DFT results

## ordered CdSe₀.₅Te₀.₅ (No. 115)
r2SCAN+rVV10+SOC results
formation enthalpy: -0.60 eV per atom

## LuBiTi2O6 (P4/mmm)
DFT-PBE results
remark: doubtful: it includes the strain energy of another functional's geometry
formation enthalpy: -2.45 eV per atom

## PdNi₃GeSi₃ (No. 6)
DFT-PBE results
remark: doubtful: it includes the strain energy of another functional's geometry
formation enthalpy: -0.43 eV per atom

## Cs2GeF6 (Fm-3m)
DFT (r2SCAN) results
formation enthalpy: -3.02 eV per atom